Formula & System & Theory & Charge on the Al atom from Hirshfeld population analysis (HPA) [e] & q$_{Hirshfeld}$ per Cl atom [e] & Hirshfeld spin on Al & Lowest Hirshfeld spin population among the chlorine atoms & Maximum Hirshfeld spin population ρ$_s$(Cl) \\
\hline
gaseous AlCl3(OH2)⁻ & doublet, in loosely held pieces, anion of: aquatrichloroaluminium & ωB97X-D3(BJ) & 0.36 & -0.35 & 0.03 & 0.00 & 0.01 \\